Calculated properties

Q: What does LAK on r2SCAN geometries give for InGaZnO4 (R3m) with [Al_Zn] = 4.9×10²⁰ cm⁻³ (4% of all Zn sites) (crystal with Ga and Zn in separate layers, periodic array of neutral dopants, at the undoped r2SCAN lattice, no spin-orbit coupling) (remark: the same calculation in HSE06 missed its lab check)?
A: The computed change in the band gap on doping (between the host-like band edges) is 0.013 eV.

Q: What does LAK on r2SCAN geometries give for hafnium-doped R3m InGaZnO4 with a dopant concentration of 3.1×10²¹ cm⁻³ (25% of the indium sites) (crystal with Ga and Zn in separate layers, periodic array of neutral dopants, at the undoped r2SCAN lattice, no spin-orbit coupling) (remark: the same calculation in HSE06 missed its lab check)?
A: The computed change in the band gap on doping (between the host-like band edges) is 0.086 eV.

Q: What does DFT-r2SCAN give for heavily tellurium-doped InP (F-43m, 1.2×10²¹ dopant atoms/cm³ on 6.25% of the phosphorus sites) (periodic array of neutral dopants, at the undoped r2SCAN+rVV10 lattice, no spin-orbit coupling) (remark: the same calculation in HSE06 missed its lab check)?
A: The computed change in the band gap on doping (between the host-like band edges) is 0.027 eV.

Task: estimate the TASK on r2SCAN geometries result for 3C-SiC (F-43m) with Sb on 3.7% of the Si sites (1.8×10²¹ cm⁻³) (periodic array of neutral dopants, at the undoped r2SCAN lattice, no spin-orbit coupling) (remark: the same calculation in HSE06 missed its lab check).
Answer: computed change in the band gap on doping (between the host-like band edges) -0.068 eV

Q: What does LAK on r2SCAN geometries give for ZnO:Mo (P63mc, [Mo] = 1.2×10²¹ cm⁻³, 2.78% of Zn sites) (periodic array of neutral dopants, at the undoped r2SCAN lattice, site symmetry 3m, no spin-orbit coupling) (remark: the same calculation in HSE06 missed its lab check)?
A: The computed change in the band gap on doping (between the host-like band edges) is -0.027 eV.

Q: What does TASK on r2SCAN geometries give for SiGe (F-43m) with N on 3.12% of the Si sites (7.3×10²⁰ cm⁻³) (ordered alloy, periodic array of neutral dopants, at the undoped r2SCAN lattice, no spin-orbit coupling) (remark: not checked against measurements)?
A: The computed change in the band gap on doping (between the host-like band edges) is 0.067 eV.

Q: What does TASK on r2SCAN geometries give for hafnium-doped SnO2 (space group P42/mnm) with 6.25% of the tin substituted (1.7×10²¹ dopant atoms/cm³) (periodic array of neutral dopants, at the undoped r2SCAN lattice, no spin-orbit coupling) (remark: the same calculation in HSE06 missed its lab check)?
A: The computed change in the band gap on doping (between the host-like band edges) is 0.242 eV.

Task: estimate the DFT-r2SCAN result for InGaZnO4 (R3m) with Al on 6.25% of the Ga sites (7.7×10²⁰ cm⁻³) (crystal with Ga and Zn in separate layers, periodic array of neutral dopants, at the undoped r2SCAN lattice, no spin-orbit coupling) (remark: the same calculation in HSE06 missed its lab check).
Answer: computed change in the band gap on doping (between the host-like band edges) 0.032 eV